r²SCAN ΔSCF gives Ga on Si's site next to S on Si's site in diamond cubic Si (Fd-3m) (charge +1, atom: S with 3 Si at 2.36 Å and 1 Ga at 2.64 Å, part of the defect) (remark: such values missed their lab check, which had only other elements; one k-point can split like atoms by about 0.3 eV; less sure, as charge may have moved towards the hole) a S 2p binding energy minus that of sulfur substituting for silicon in charge state 0 of 0.88 eV and a final-state component of the S 2p CLS (vs. S_Si with q = 0) of 0.24 eV.